Calculated properties

## rhombohedral B2CrO6Sc (R-3)
r2SCAN+U results
G: 101 GPa
Young's modulus: 257 GPa

## rhombohedral Mg17HgSi9 (magnesium mercury silicide) (R3), temperature: 300, bands: hse06, carriers: holes, doping: 19
strained cells' stresses (r2SCAN) results
longitudinal modulus CL as entered in AMSET: 124 GPa